Computed values

Ti2P (P-62m) was studied in r2SCAN, where its a-axis plasma energy equals 2.4 eV and its ωp (E ∥ c) equals 1.9 eV. Within r2SCAN, TiFe (Pm-3m) is found to have a plasma frequency ωp of 3.7 eV, an rms electron speed at EF of 0.60 ×10⁶ m/s, a N(EF) for both spins of 0.19 per eV per atom, an electron–phonon mass-enhancement parameter λ of 0.10, a λtr of 0.10 and an energy below which phonons contribute 50% of the transport coupling constant λtr of 30 meV. Pd5Au2In (I4/mmm) was studied in PBEsol+SOC, where its a-axis plasma energy equals 4.1 eV and its ωp (E ∥ c) equals 2.9 eV. Within r2SCAN, Al4Ca (#139) is found to have an a-axis plasma energy of 5.3 eV and an ωp (E ∥ c) of 2.9 eV. Within PBEsol+SOC, Sb3SiZr5 (#193) is found to have a plasma frequency ωp of 2.4 eV, an rms electron speed at EF of 0.32 ×10⁶ m/s, a logarithmic average phonon frequency ω_log of 18 meV, a coupling-weighted RMS phonon energy of 21 meV, a λ⟨ω²⟩ of 120 meV² and a λ-weighted median phonon energy of 18 meV. Within PBEsol+SOC, zirconium(III) iodide (ZrI3) (#193) is found to have a plasma frequency ωp of 2.2 eV, an rms electron speed at EF of 0.37 ×10⁶ m/s, a N(EF) for both spins of 0.51 per eV per atom, an electron–phonon mass-enhancement parameter λ of 0.45, a λtr of 0.86 and an energy below which phonons contribute 50% of the transport coupling constant λtr of 7.9 meV. Within r2SCAN, GeRhY (#62) is found to have a plasma frequency ωp of 3.0 eV, an rms electron speed at EF of 0.41 ×10⁶ m/s, a N(EF) for both spins of 0.39 per eV per atom, an electron–phonon mass-enhancement parameter λ of 0.38, a λtr of 0.40 and an energy below which phonons contribute 50% of the transport coupling constant λtr of 14 meV. CoPt2 (#139) was studied in PBEsol, where its spin-resolved plasma frequency (majority channel) equals 5.5 eV, its density of states at the Fermi energy in the majority spin channel equals 0.20 per eV per atom, its e–ph coupling parameter λ_maj of majority-spin electrons equals 0.13, its transport EPC parameter in the majority spin channel equals 0.13, its minority-spin plasma energy equals 4.4 eV and its N(EF) for minority spin equals 0.70 per eV per atom. Within r2SCAN, CaGa4 (C2/m) is found to have a plasma frequency ωp of 3.3 eV, an rms electron speed at EF of 0.74 ×10⁶ m/s, a N(EF) for both spins of 0.15 per eV per atom, an electron–phonon mass-enhancement parameter λ of 0.37, a λtr of 0.35 and an energy below which phonons contribute 50% of the transport coupling constant λtr of 9.5 meV. Within PBEsol+SOC, hafnium metal (Hf) (#194) is found to have a plasma frequency ωp of 4.4 eV, an rms electron speed at EF of 0.37 ×10⁶ m/s, a N(EF) for both spins of 1.19 per eV per atom, an electron–phonon mass-enhancement parameter λ of 0.89, a λtr of 0.94 and an energy below which phonons contribute 50% of the transport coupling constant λtr of 11 meV. As measured, Hf (hcp, P63/mmc) has an electron–phonon coupling constant of 0.41 (by McMillan's formula, from Tc and Debye temperature with mu* = 0.17). Al3CNb3 (#227) was studied in r2SCAN, where its plasma frequency ωp equals 2.7 eV, its rms electron speed at EF equals 0.31 ×10⁶ m/s, its logarithmic average phonon frequency ω_log equals 22 meV, its coupling-weighted RMS phonon energy equals 27 meV, its λ⟨ω²⟩ equals 390 meV² and its λ-weighted median phonon energy equals 20 meV. Within PBEsol+SOC, Al2C2TaTi3 (#156) is found to have a plasma frequency ωp of 3.2 eV, an rms electron speed at EF of 0.37 ×10⁶ m/s, a logarithmic average phonon frequency ω_log of 30 meV, a coupling-weighted RMS phonon energy of 40 meV, a λ⟨ω²⟩ of 320 meV² and a λ-weighted median phonon energy of 29 meV. Within PBEsol+SOC, Ca2CuPt3Si4 (#115) is found to have a plasma frequency ωp of 4.5 eV, an rms electron speed at EF of 0.59 ×10⁶ m/s, a N(EF) for both spins of 0.38 per eV per atom, an electron–phonon mass-enhancement parameter λ of 0.52, a λtr of 0.55 and an energy below which phonons contribute 50% of the transport coupling constant λtr of 10 meV. Within r2SCAN, AlSi2Tm2 (#71) is found to have a plasma frequency ωp of 4.3 eV, an rms electron speed at EF of 0.52 ×10⁶ m/s, a logarithmic average phonon frequency ω_log of 21 meV, a coupling-weighted RMS phonon energy of 28 meV, a λ⟨ω²⟩ of 360 meV² and a λ-weighted median phonon energy of 23 meV. Within r2SCAN, Ba2Mg17 (#166) is found to have an a-axis plasma energy of 3.2 eV and an ωp (E ∥ c) of 3.6 eV. Within r2SCAN, Ni4SiTb (#65) is found to have a plasma frequency ωp of 4.5 eV, an rms electron speed at EF of 0.42 ×10⁶ m/s, a N(EF) for both spins of 0.58 per eV per atom, an electron–phonon mass-enhancement parameter λ of 0.27, a λtr of 0.28 and an energy below which phonons contribute 50% of the transport coupling constant λtr of 20 meV. Ca5Cu2Ga (#140) was studied in r2SCAN, where its plasma frequency ωp equals 2.4 eV, its rms electron speed at EF equals 0.32 ×10⁶ m/s, its N(EF) for both spins equals 0.60 per eV per atom, its electron–phonon mass-enhancement parameter λ equals 0.31, its λtr equals 0.31 and its energy below which phonons contribute 50% of the transport coupling constant λtr equals 11 meV. Within r2SCAN, Ba2NiSi3 (P-62m) is found to have a plasma frequency ωp of 2.7 eV, an rms electron speed at EF of 0.40 ×10⁶ m/s, a N(EF) for both spins of 0.43 per eV per atom, an electron–phonon mass-enhancement parameter λ of 0.38, a λtr of 0.35 and an energy below which phonons contribute 50% of the transport coupling constant λtr of 11 meV. Within PBEsol+SOC, C2NbTa (#123) is found to have a plasma frequency ωp of 7.8 eV, an rms electron speed at EF of 0.87 ×10⁶ m/s, a N(EF) for both spins of 0.33 per eV per atom, an electron–phonon mass-enhancement parameter λ of 0.77, a λtr of 1.00 and an energy below which phonons contribute 50% of the transport coupling constant λtr of 21 meV. CaC2-type LuC2 (I4/mmm) was studied in r2SCAN, where its plasma frequency ωp equals 7.4 eV, its rms electron speed at EF equals 1.10 ×10⁶ m/s, its N(EF) for both spins equals 0.22 per eV per atom, its electron–phonon mass-enhancement parameter λ equals 0.61, its λtr equals 0.74 and its energy below which phonons contribute 50% of the transport coupling constant λtr equals 11 meV. Within r2SCAN, AlHf2 (#140) is found to have a plasma frequency ωp of 3.7 eV, an rms electron speed at EF of 0.34 ×10⁶ m/s, a logarithmic average phonon frequency ω_log of 12 meV, a coupling-weighted RMS phonon energy of 17 meV, a λ⟨ω²⟩ of 160 meV² and a λ-weighted median phonon energy of 11 meV. Within PBEsol+SOC, NiPW (#189) is found to have a plasma frequency ωp of 2.6 eV, an rms electron speed at EF of 0.18 ×10⁶ m/s, a logarithmic average phonon frequency ω_log of 20 meV, a coupling-weighted RMS phonon energy of 26 meV, a λ⟨ω²⟩ of 540 meV² and a λ-weighted median phonon energy of 18 meV. Within PBEsol+SOC, vulcanite copper(II) telluride (#59) is found to have a plasma frequency ωp of 5.2 eV, an rms electron speed at EF of 0.81 ×10⁶ m/s, a logarithmic average phonon frequency ω_log of 6.1 meV, a coupling-weighted RMS phonon energy of 8.9 meV, a λ⟨ω²⟩ of 44 meV² and a λ-weighted median phonon energy of 6.8 meV. Within r2SCAN, CaPdSi (#14) is found to have a plasma frequency ωp of 2.9 eV, an rms electron speed at EF of 0.41 ×10⁶ m/s, a logarithmic average phonon frequency ω_log of 14 meV, a coupling-weighted RMS phonon energy of 20 meV, a λ⟨ω²⟩ of 210 meV² and a λ-weighted median phonon energy of 13 meV. Within r2SCAN, AgBa4RhZn2 (#187) is found to have an a-axis plasma energy of 2.3 eV and an ωp (E ∥ c) of 2.3 eV. Within r2SCAN, TaB (Cmcm) is found to have an a-axis plasma energy of 4.4 eV, a plasma energy ħω_p in the b direction of 5.4 eV and an ωp (E ∥ c) of 5.5 eV. LaMg4Cu (P-62m) was studied in r2SCAN, where its a-axis plasma energy equals 2.4 eV and its ωp (E ∥ c) equals 4.9 eV. Within r2SCAN, AlLuRh (#62) is found to have an a-axis plasma energy of 3.9 eV, a plasma energy ħω_p in the b direction of 4.9 eV and an ωp (E ∥ c) of 2.2 eV. AuCa (#63) was studied in r2SCAN, where its plasma frequency ωp equals 4.9 eV, its rms electron speed at EF equals 0.58 ×10⁶ m/s, its N(EF) for both spins equals 0.68 per eV per atom, its electron–phonon mass-enhancement parameter λ equals 0.35, its λtr equals 0.33 and its energy below which phonons contribute 50% of the transport coupling constant λtr equals 7.6 meV. Within r2SCAN, GeS2Sc3 (#71) is found to have a plasma frequency ωp of 4.1 eV, an rms electron speed at EF of 0.66 ×10⁶ m/s, a logarithmic average phonon frequency ω_log of 25 meV, a coupling-weighted RMS phonon energy of 28 meV, a λ⟨ω²⟩ of 180 meV² and a λ-weighted median phonon energy of 28 meV. C2CoFeLa (#119) was studied in r2SCAN, where its plasma frequency ωp equals 3.8 eV, its rms electron speed at EF equals 0.42 ×10⁶ m/s, its N(EF) for both spins equals 0.38 per eV per atom, its electron–phonon mass-enhancement parameter λ equals 0.28, its λtr equals 0.29 and its energy below which phonons contribute 50% of the transport coupling constant λtr equals 26 meV. Within r2SCAN, B4Ca2Rh5 (#69) is found to have a plasma frequency ωp of 3.5 eV, an rms electron speed at EF of 0.40 ×10⁶ m/s, a N(EF) for both spins of 0.41 per eV per atom, an electron–phonon mass-enhancement parameter λ of 0.70, a λtr of 0.60 and an energy below which phonons contribute 50% of the transport coupling constant λtr of 23 meV.